DFT results

[r²SCAN] monoclinic Cu2SiS3: frequency of the strongest Raman-active phonon = 351 1/cm, percentage of the total Raman spectral area in the strongest line = 23, Raman scattering efficiency of the most intense mode = 2900 ×10⁻⁹ per cm per sr, Raman scattering efficiency integrated over the whole spectrum = 13000 ×10⁻⁹ per cm per sr, ⟨ε_∞⟩ = 7.89
[r2SCAN+rVV10] YMgScSe4 (Imma), at 300 K: phonon frequency at 50% of cumulative κ_lat (grain size 100 nm) = 52 1/cm, phonon frequency at 90% of cumulative κ_lat (grain size 100 nm) = 151 1/cm
[r²SCAN] K2ZnO2 (Ibam, #72): frequency of the strongest IR mode = 328 1/cm, IR intensity of the most intense mode = 635 km/mol, sum of infrared (IR) band intensities = 1824 km/mol, highest polar longitudinal optical phonon frequency = 485 1/cm
[r²SCAN] Ca4SmO(BO3)3 (Cm): highest linear electro-optical (Pockels) coefficient = 2.36 pm/V, largest product of the cubed refractive index and the Pockels coefficient = 12.7 pm/V, max. EO figure of merit n³r/ε_r (ε_r parallel to the field) = 1.19 pm/V
[r2SCAN with spin–orbit coupling] BiInO3 (Pnma, #62), electrons: (PF/τ)_max (300 K, abs(S) ≥ 100 μV/K) = 10 ×10¹⁰ W/(m K² s)
[r2SCAN with spin–orbit coupling] BaLaAuTe2Se (Cmcm), electrons (remark: The undoped crystal's own electrons and holes change the coefficient by 10 μV/K or more up to 10¹⁸ per cm³ at 900 K, and the second set's often at heavier doping and lower temperature too. Those values hang on the gap, and on giving electrons and holes the same relaxation time. r2SCAN usually makes a gap too narrow. HSE06 gives these bands a gap of 1.31 eV): thermopower S with 1e+18 carriers/cm³ at 900 K = -621 μV K⁻¹, thermopower S with 1e+19 carriers/cm³ at 900 K = -434 μV K⁻¹, thermopower S with 1e+20 carriers/cm³ at 900 K = -244 μV K⁻¹, thermopower S with 1e+21 carriers/cm³ at 900 K = -92 μV K⁻¹
[r²SCAN] NaErP2S6 (P-1): ε(0) = 9.8
[r²SCAN] rock-salt CaS (Fm-3m): orientation-averaged linear CTE (100 K) = 7.2 10⁻⁶/K, orientation-averaged linear CTE (200 K) = 11.9 10⁻⁶/K, orientation-averaged linear CTE (300 K) = 13.2 10⁻⁶/K, orientation-averaged linear CTE (400 K) = 13.7 10⁻⁶/K, orientation-averaged linear CTE (500 K) = 14.0 10⁻⁶/K, orientation-averaged linear CTE (700 K) = 14.2 10⁻⁶/K; vs measured: linear thermal expansion coefficient = 17 10⁻⁶/K (rock salt, 298 K)
[r2SCAN+rVV10 and r2SCAN] Tl2CdGeTe4 (I-42m) (remark: signs depend on the cell's orientation): piezoelectric matrix element e14 (stress-charge form) = 0.39 C/m2, piezoelectric matrix element e36 (stress-charge form) = 0.45 C/m2
[r2SCAN+rVV10 and r2SCAN] Ag3In2GaSe6 (C2, #5): highest transverse thin-film piezoelectric coefficient e_31,f = 0.38 C/m2, maximum harvesting FOM (e_31,f)²/(ε_0ε_r) = 1.5 GPa
[r²SCAN] Y2Pt2O7 (Fd-3m), at 300 K: median mean free path Λ of thermal energy carriers = 190 nm, median phonon group velocity (heat-carrying modes) = 3.3 km/s, median τ of heat-carrying phonons = 60 ps
[r2SCAN+rVV10] ordered InAs0.25P0.75 (Amm2, #38): specific isochoric heat capacity c_v at T = 298 K = 0.291 J g⁻¹ K⁻¹